crystal; space group; system; method; remark; result
cubic niobium nitride; Fm-3m, no. 225; relaxed [111] tensile loading at a fixed hydrostatic pressure of 4 GPa, with the pressurized crystal as the stress and strain reference; r2SCAN; in r2SCAN the structure is unstable, or nearly so, even before it's strained; "true stress in tension at 45% strain 103.9 GPa; true stress in tension at 47.5% strain 105.5 GPa; true stress in tension at 50% strain 106.3 GPa; true stress in tension at 52.5% strain 106.5 GPa; true stress in tension at 55% strain 106.4 GPa; true stress in tension at 57.5% strain 105.6 GPa"
RuSi; Pm-3m; in uniaxial strain normal to (110), lateral lattice held; r2SCAN; past the first instability in r2SCAN; "true stress in tension at 9% strain 27.0 GPa; true stress in tension at 12% strain 31.9 GPa; true stress in tension at 15% strain 34.8 GPa; true stress in tension at 18% strain 36.3 GPa; true stress in tension at 21% strain 36.7 GPa; true stress in tension at 24% strain 36.4 GPa"
cubic tungsten; Pm-3n, no. 223; A15, tension ∥ [110], all other σij = 0; r2SCAN; past the first instability in r2SCAN; "true stress in tension at 17.5% strain 35.6 GPa; true stress in tension at 20% strain 36.4 GPa; true stress in tension at 22.5% strain 36.3 GPa; true stress in tension at 25% strain 35.4 GPa"
titanium nitride; Fm-3m, no. 225; periodically ordered alloy containing 1 Zr_Ti per 8 Ti lattice sites, neutral Ti7ZrN8 cell of symmetry Fm-3m, in tension along [100], other stresses relaxed; r2SCAN; -; "true stress in tension at 1% strain 5.09 GPa; true stress in tension at 2.5% strain 11.7 GPa; true stress in tension at 5% strain 20.6 GPa; true stress in tension at 7.5% strain 26.9 GPa; true stress in tension at 10% strain 30.9 GPa; true stress in tension at 12.5% strain 32.5 GPa"
CoSi2; Fm-3m; fluorite-type structure, in tension along [211], other stresses relaxed; r2SCAN; -; "true stress in tension at 1% strain 2.10 GPa; true stress in tension at 2.5% strain 5.19 GPa; true stress in tension at 5% strain 9.68 GPa; true stress in tension at 7.5% strain 13.2 GPa"
cubic gallium antimonide; F-43m, no. 216; [111] tensile test under a steady hydrostatic tensile preload of 2 GPa, otherwise free to deform, stress and strain zeroed after preloading; r2SCAN; -; "true stress in tension at 13.8% strain 7.56 GPa; true stress in tension at 15% strain 7.52 GPa; true stress in tension at 15.6% strain 7.36 GPa; true stress in tension at 16.2% strain 7.19 GPa; true stress in tension at 17.5% strain 6.74 GPa"
ZrSi2; Cmcm; C49 structure, axes c < a < b, in tension along [010], other stresses relaxed; RPBE; -; "true stress in tension at 1% strain 1.41 GPa; true stress in tension at 2.5% strain 3.46 GPa; true stress in tension at 5% strain 6.67 GPa; true stress in tension at 7.5% strain 9.40 GPa; true stress in tension at 10% strain 11.8 GPa; true stress in tension at 12.5% strain 14.1 GPa"
cubic cobalt monosilicide; P2_13, no. 198; B20 structure, uniaxial tension along [111]; PBEsol; -; true stress in tension at 30% strain 32.0 GPa